First-principles data

formula	space group	system	functional	result
ordered MgGe0.5Si0.5N2	Pc	under uniaxial strain of +0.75% in the [100] direction	DFT-LDA	maximum first-shell bond length around nitrogen 2.099 Å; strain averaged over the two transverse directions -0.164 %
Fe4Co	Fmmm	-1% biaxial strain in the (001) plane	GGA-PBEsol	V/N 10.8 A^3/atom